{"formula": "Br6CrRu", "sg": "R3", "xc": "r2SCAN+U+rVV10", "formation energy [eV atom⁻¹]": -0.7}
{"formula": "Gd4C2H2Se", "sg": "R-3m", "xc": "HSE06 hybrid DFT", "calculated min. direct gap [eV]": 0.79, "density [g/cc]": 7.75}